Simulation summary

1. Pd8AlP2 [C2/m]: DFT (r2SCAN) ⟨q_Bader⟩(Pd) -0.23 e, ⟨q_Bader⟩(Al) 1.69 e, ⟨q_Bader⟩(P) 0.07 e
2. Ti3AuH3 [Pm-3n]: DFT (r2SCAN) ε″ (interband, 0.5 eV) 45, ε″ (interband, 0.75 eV) 43, ε″ (interband, 1 eV) 33, ε″ (interband, 1.25 eV) 29, ε″ (interband, 1.5 eV) 33, ε″ (interband, 2 eV) 18
3. Rb2Pd(NO2)2Cl2 [Cmce]: DFT (r2SCAN) bulk/shear modulus ratio 1.93, longitudinal sound velocity 2.90 km/s, transverse speed of sound 1.61 km/s, mean sound speed 1.79 km/s, Debye temperature 195 K, amorphous limit of the lattice thermal conductivity 0.46 W/m·K
4. Ca2Au [Pnma]: DFT (r2SCAN) bulk elastic modulus 39 GPa
5. BaPtCuBi2 [P21/m]: r²SCAN+rVV10 bismuth 6s occupation number per atom 1.8, centroid of the occupied Bi 6s PDOS (EF = 0) -11.10 eV, bismuth 6p occupation number per atom 3.8, centroid of the occupied Bi 6p PDOS (EF = 0) -3.03 eV
6. C16H10CuN12 [P-1]: hybrid DFT (HSE06) computed VBM–CBM gap 3.5 eV
7. Pu2OCl3 [C2/m]: hybrid DFT (HSE06) computed VBM–CBM gap 0.1 eV
8. Au3InSn3 [R-3]: DFT (r2SCAN) shortest Au–Sn bond length 2.76 Å, shortest Au–In bond length 2.91 Å
9. Ba2CaPtO6 [Fm-3m]: hybrid DFT (HSE06) computed minimum vertical gap between the valence and conduction bands 0.85 eV
10. Ca3Au3Ge [C2/m]: DFT (r2SCAN) atomic volume 24 A^3/atom
11. WMoCo2P4 [P-6m2]: DFT (r2SCAN) Bader volume averaged over W sites 14.0 Å^3, Bader volume averaged over Mo sites 13.7 Å^3, Bader volume averaged over Co sites 9.5 Å^3, Bader volume averaged over P sites 14.4 Å^3
12. K3PdF6 [P21/c]: DFT (r2SCAN) formation energy per atom -2.5 eV/atom
13. MgZrPtGa [F-43m]: DFT (r2SCAN) (remark: metallic, and in good metals electrons carry most of the heat) bulk/shear modulus ratio 3.84, longitudinal sound velocity 4.36 km/s, transverse speed of sound 1.92 km/s, mean sound speed 2.16 km/s, Debye temperature 248 K, amorphous limit of the lattice thermal conductivity 0.67 W/m·K
14. Ca2TeSe [P4/mmm]: r²SCAN+rVV10 valence-band separation Ev1 − Ev2 0.00 eV
15. Au4InBi [F-43m]: DFT (r2SCAN) reflectivity at 450 nm 67 %, reflectivity at 550 nm 49 %, reflectivity at 633 nm 44 %, reflectivity at 650 nm 45 %
16. Pd5In [P-62m]: DFT (r2SCAN) σ_abs/V for a small spherical nanoparticle in water at λ = 400–700 nm 19 μm²/μm³, σ_abs/V for a small spherical nanoparticle in water at λ = 700–1350 nm 4.3 μm²/μm³
17. TiMn2Pt9 [P4/mmm]: DFT (r2SCAN) shortest Mn–Pt bond length 2.75 Å, NN Pt–Pt separation 2.75 Å, shortest Ti–Pt bond length 2.75 Å
18. KSrP [Pnma]: r²SCAN+rVV10 potassium 3p occupation number per atom 6.0, occupied K 3p band center relative to the valence band maximum -14.17 eV, phosphorus 3p occupation number per atom 4.9, occupied P 3p band center relative to the valence band maximum -0.46 eV
19. Na4NiTeO6 [P-1]: r²SCAN+U me* 0.46 m_0
20. Tm2Cu(SO4)2(TeO3)2 [P-1]: r²SCAN+U molecular-field ordering temperature without the contribution of the 4f moments 6.4 K, Curie-Weiss temperature ΘCW (4f moments not included) -6.4 K, bandwidth of spin-wave excitations 3.3 meV, largest spin-wave velocity 2.6 km/s, magnon velocity (minimum) 0.08 km/s
21. Mn8Ge [Fmmm]: DFT (r2SCAN) shear modulus G 36.2 GPa, Young's modulus (Y) 94.5 GPa, Poisson's ratio ν 0.31, theoretical density 6.40 g/cc, bulk modulus (K) 80.9 GPa, Ranganathan–Ostoja-Starzewski anisotropy index 10
22. ZnCo(PO4)(OH) [P-1]: r²SCAN+U H quadrupolar coupling constant CQ (absolute value) 0.264 MHz, highest pure quadrupole resonance frequency of hydrogen 0.201 MHz, Vzz at the P nucleus 1.30 ×10²¹ V/m², quadrupole asymmetry parameter for phosphorus 0.90
23. LiAgZnF4 [Imma]: DFT (r2SCAN) valence-band separation Ev1 − Ev2 0.00 eV
24. Tl2CaP2O6 [R-3m]: r²SCAN shifted to the HSE06 gap real part of the refractive index at 589 nm with the electric field perpendicular to c 1.98, nc(589 nm) 1.96
25. Ca2PtSn [P21/m]: DFT (r2SCAN) (remark: metallic, and in good metals electrons carry most of the heat) bulk/shear modulus ratio 3.83, longitudinal sound velocity 3.13 km/s, transverse speed of sound 1.38 km/s, mean sound speed 1.56 km/s, Debye temperature 154 K, amorphous limit of the lattice thermal conductivity 0.36 W/m·K
26. K3MoF6 [Fm-3m]: r²SCAN+U Bader volume averaged over K sites 21.2 Å^3, Bader volume averaged over Mo sites 12.5 Å^3, Bader volume averaged over F sites 17.9 Å^3
27. C15H12FN3O [P21]: r²SCAN+rVV10 shifted to the HSE06 gap energy at which direct absorption first reaches 1 per micrometre 4.14 eV, computed absorption onset relative to the band gap 0.46 eV, energy at which direct absorption first reaches 10 per micrometre 4.22 eV, direct absorption coefficient at 589 nm 0.00 per μm, ideal solar cell efficiency for a 0.5 μm thick absorber with direct absorption only 0.3 %
28. Ca2LaPaSe6 [R3]: hybrid DFT (HSE06) computed VBM–CBM gap 2.9 eV
29. BiPt2Se3 [P-3m1]: r²SCAN+rVV10 ε″ (interband, 3 eV) 13, ε″ (interband, 5 eV) 6.9
30. HfZr2Co4As4 [Pm]: DFT (r2SCAN) hafnium 5d occupation number per atom 3.2, centroid of the occupied Hf 5d PDOS (EF = 0) -3.19 eV, zirconium 4d occupation number per atom 3.2, centroid of the occupied Zr 4d PDOS (EF = 0) -2.96 eV, cobalt 3d occupation number per atom 7.9, centroid of the occupied Co 3d PDOS (EF = 0) -2.19 eV
31. Y2PdGa2 [P4/mbm]: DFT (r2SCAN) yttrium 4d occupation number per atom 2.0, centroid of the occupied Y 4d PDOS (EF = 0) -1.87 eV, palladium 4d occupation number per atom 9.2, centroid of the occupied Pd 4d PDOS (EF = 0) -2.94 eV, gallium 4s occupation number per atom 1.1, centroid of the occupied Ga 4s PDOS (EF = 0) -6.35 eV
32. Y2CuIn3 [Cm]: DFT (r2SCAN) ⟨q_Bader⟩(Y) 1.55 e, ⟨q_Bader⟩(Cu) -0.71 e, ⟨q_Bader⟩(In) -0.80 e